Calculated properties

According to HSE, Rb3AcF7 [Cm, monoclinic] has a sizes of the largest moments within atomic spheres (F) of 0.24 μB.
At the r²SCAN level, Mn2FeGa3 [Cmce, orthorhombic] shows an electrons per atom (filled shells, Mn 3d) of 5.7, a band centre from the Fermi level (filled shells, Mn 3d) of -2.59 eV, an electrons per atom (filled shells, Fe 3d) of 6.8, a band centre from the Fermi level (filled shells, Fe 3d) of -2.64 eV, an electrons per atom (filled shells, Ga 4s) of 1.1 and a band centre from the Fermi level (filled shells, Ga 4s) of -7.38 eV.